DFT results

r²SCAN run on P2SeS4 in I-4 finished: magnetic moment = 0.00 μ_B/atom
the learned potential PET-MAD, at its own relaxed structure and not DFT's run on MoScAgO5 in P3 finished: mean atomic volume of the MLFF-optimized structure = 13.10 Å³/atom, MLFF-predicted E_form after MLFF relaxation = -2.246 eV per atom, ΔE_MLIP vs. competing phases (all phases MLIP-relaxed) = 86 meV per atom
HSE06 run on Rb2SnIrO6 in Fm-3m finished: average volume per atom = 12.9 Å³/atom
r2SCAN+rVV10 run on TiSn2O4 in P21/c, no spin finished: average volume per atom = 15.0 Å³/atom